Simulation summary

Compound, Symmetry, Case, Method, Remark, Principal ¹⁷O hyperfine value (smallest in size) [MHz], Principal ¹⁷O hyperfine value (middle in size) [MHz], Principal ¹⁷O hyperfine value (largest in size) [MHz], Core-polarization part of the isotropic ¹⁷O hyperfine coupling [MHz]
monoclinic HfO2, P21/c, "Mg on Hf's site next to interstitial Li, charge 0, spin 1/2, about C1 symmetry, nucleus: O with 1 Li at 1.97 Å and 3 Hf at 2.08 to 2.25 Å, 2.63 Å from the atom with the most spin", DFT-HSE06, this charge is never the stable one, -2.55, -2.77, -32.1, 8.09
HfZrO4, Pc, "F on O's site next to Ti on Hf's site, polar orthorhombic phase, Hf and Zr in alternate (001) planes, charge -1, spin 1, on the O site with 2 Hf and 1 Zr at a mean 2.11 Å, about C1 symmetry, nucleus: O with 2 Zr at 2.11 to 2.18 Å, 1 Ti at 2.16 Å and 1 Hf at 2.17 Å, 2.16 Å from the atom with the most spin", DFT-HSE06, -, 1.51, 2.26, 3.59, 0.23